First-principles data

4H-silicon carbide, interstitial iridium (Ir_{i}), 4H polytype, charge +2, spin 1/2, about Cs symmetry, nucleus: Ir with 6 C at 2.17 to 2.36 Å and 5 Si at 2.18 to 2.63 Å, part of the defect and with the most spin / r2SCAN on HSE06 geometries (remark: transition-metal guests' couplings missed their lab check; this charge is never the stable one; sensitive to the k-mesh; the orbital term is left out, and may be large; the isotropic part lacks core polarization; in a test radical the isotropic part was over 25% off the all-electron value) / anisotropic ¹⁹³Ir hyperfine constant b (A∥ = a + 2b): 13.0 MHz